{"compound": "Ba2CoSi2O7", "space_group": "P-421m", "system": "Ni substituting for Co, 1 in 4", "method": "DFT (PBEsol)", "total magnetic moment per cell [μB]": 11, "highest spin moment of any atom [μB]": 2.487}
{"compound": "NaZnSeH", "space_group": "R-3m, no. 166", "system": "neutral sodium antisite on the zinc site, 32-atom cell, from the pure elements", "method": "DFT (r2SCAN)", "E_form [eV]": 1.6}
{"compound": "K2AsHF6", "space_group": "P1, no. 1", "system": "neutral fluorine-site vacancy (site 2 of 6), 30-atom cell", "method": "N12", "calculated E_LUMO − E_HOMO [eV]": 0.972}
{"compound": "EuTiO3Cl", "space_group": "C2/m", "method": "DFT (PBEsol)", "density of states within about 0.4 eV of the Fermi energy [states/eV per atom]": 1.092, "DOS spin polarization near EF [%]": 99.88, "highest spin moment of any atom [μB]": 6.021}
{"compound": "SrPbSe2", "space_group": "P4/mmm", "system": "(110) surface, 12.3 Å film", "method": "r2SCAN+SOC", "remark": "doubtful: it includes the strain energy of another functional's geometry", "surface energy γ [J/m2]": 0.2}
{"compound": "ZnO", "space_group": "Pnma", "system": "(100) surface, 8.5 Å film", "method": "hybrid DFT (HSE06)", "average nearest-neighbor distance ⟨dNN⟩ [Å]": 1.891, "slab thickness between the outermost nuclei [Å]": 6.449, "shortest interatomic distance [Å]": 1.849}
{"compound": "Sr2CuCrO3S(100) surface", "space_group": "P4/nmm, no. 129", "system": "7.7 Å film", "method": "hybrid DFT (HSE06)", "average nearest-neighbor distance ⟨dNN⟩ [Å]": 2.129, "slab thickness between the outermost nuclei [Å]": 6.352, "shortest interatomic distance [Å]": 1.814}
{"compound": "ZrRh2Cu", "space_group": "P4/mmm, no. 123", "system": "platinum dopant on a copper site, 1 in 8", "method": "hybrid DFT (HSE06)", "substitutional energy [eV]": -0.7}
{"compound": "Ca6TaO8", "space_group": "I4/mmm, no. 139", "system": "phosphorus dopant on an oxygen site (6-fold site), 1 in 16", "method": "DFT (PBEsol)", "substitutional energy [eV]": 5.2}
{"compound": "SrIr2In2(100) surface", "space_group": "I4/mmm, no. 139", "system": "6.7 Å film", "method": "r2SCAN+SOC", "workfunction [eV]": 4.1}
{"compound": "Ti4IrRh(101) surface", "space_group": "P4/mmm, no. 123", "system": "8.7 Å film", "method": "hybrid DFT (HSE06)", "calculated E_gap [eV]": 0.0}
{"compound": "IrCo2Al3", "space_group": "P4/mmm, no. 123", "system": "neutral aluminum antisite on the cobalt site, 24-atom cell", "method": "SCAN+rVV10", "density of states within about 0.4 eV of the Fermi energy [states/eV per atom]": 0.262, "DOS spin polarization near EF [%]": 25.00, "total magnetic moment per cell [μB]": 4.173, "highest spin moment of any atom [μB]": 0.869}
{"compound": "Ti5Pt4Pd", "space_group": "P4/mmm, no. 123", "system": "neutral titanium-site vacancy (site 2 of 3), 40-atom cell", "method": "DFT (r2SCAN)", "density of states within about 0.4 eV of the Fermi energy [states/eV per atom]": 0.987}
{"compound": "YSc5AlN7", "space_group": "Cm, no. 8", "system": "phosphorus dopant on a nitrogen site (site 2 of 7), 1 in 14", "method": "DD-r2SCANH", "calculated maximum gap around the Fermi energy [eV]": 1.188, "calculated E_LUMO − E_HOMO [eV]": 1.188}
{"compound": "Ta3Ru4Al", "space_group": "R-3m", "method": "TM", "density of states within about 0.2 eV of the Fermi energy [states/eV per atom]": 0.782}
{"compound": "Ti3ZnO", "space_group": "Cmcm, no. 63", "system": "neutral zinc-site vacancy, 30-atom cell", "method": "DFT (PBEsol)", "density of states within about 0.4 eV of the Fermi energy [states/eV per atom]": 0.783}
{"compound": "Ge2N2O", "space_group": "Cm, no. 8", "system": "cadmium dopant on a germanium site, 1 in 12", "method": "PET-OMat-S (machine-learned potential)", "substitutional energy [eV]": 5.3}
{"compound": "Ta6Nb5(100) surface", "space_group": "C2/m, no. 12", "system": "17.6 Å film", "method": "hybrid DFT (HSE06)", "calculated E_gap [eV]": 0.0}
{"compound": "Ga2AlB2As5", "space_group": "Cm, no. 8", "system": "tellurium dopant on a boron site (site 1 of 2), 1 in 12", "method": "DFT (LDA)", "remark": "doubtful: it includes the strain energy of another functional's geometry", "substitutional energy [eV]": 2.0}
{"compound": "TiPt4Se5Te5", "space_group": "P3m1, no. 156", "system": "neutral tellurium-site vacancy (site 3 of 5), 45-atom cell", "method": "HISS", "highest spin moment of any atom [μB]": 0.090}
{"compound": "MgZrIn6", "space_group": "P4/mmm, no. 123", "system": "silver dopant on a magnesium site, 1 in 4", "method": "DFT (LDA)", "remark": "doubtful: it includes the strain energy of another functional's geometry", "substitutional energy [eV]": 0.6}
{"compound": "Pt2NiCu5", "space_group": "R3m, no. 160", "method": "PET-OMat-S (machine-learned potential)", "lowest zone-center optical phonon frequency (negative if imaginary) [1/cm]": 34.68}
{"compound": "Ac2MnNiO6", "space_group": "C2/m, no. 12", "method": "DFT (PBEsol)", "highest spin moment of any atom [μB]": 2.667}
{"compound": "V3W5", "space_group": "Im-3m, no. 229", "method": "PBEsol+DMFT", "largest screened d-shell local moment in the paramagnetic phase [μB]": 0.071, "maximum equal-time d-shell moment [μB]": 1.781, "ratio of the quasiparticle effective mass to the band mass": 1.090}